Simulation summary

Compound & Space group & System & Functional & Remark & Isotropic ⁶⁹Ga hyperfine coupling a [MHz] & Axial ⁶⁹Ga hyperfine coupling b (A∥ = a + 2b) [MHz] \\
\hline
wurtzite GaN & P63mc & Ni on Ga's site, charge -1, spin 1, about C1 symmetry, nucleus: Ga with 4 N at 1.90 to 1.96 Å, 3.17 Å from the atom with the most spin & PBEsol on HSE06 geometries & the isotropic part lacks core polarization & 14.7 & 1.20 \\
InGaZnO4 & P2/m & Tc on Ga's site, Ga and Zn ordered in rows, charge +3, spin 1/2, about Cs symmetry, nucleus: Ga with 5 O at 1.84 to 2.09 Å, 3.44 Å from the atom with the most spin, mean of 2 alike & DD-PBE0 on HSE06 geometries & the isotropic part lacks core polarization & 5.96 & 0.57 \\
beta-Ga₂O₃ & C2/m & oxygen vacancy, charge +1, spin 1/2, on the O site with 3 Ga at a mean 1.91 Å, about Cs symmetry, nucleus: Ga with 5 O at 1.90 to 2.03 Å, 3.49 Å from the atom with the most spin, mean of 2 alike & PBEsol on HSE06 geometries & this charge is never the stable one; the isotropic part lacks core polarization & 133 & 6.61 \\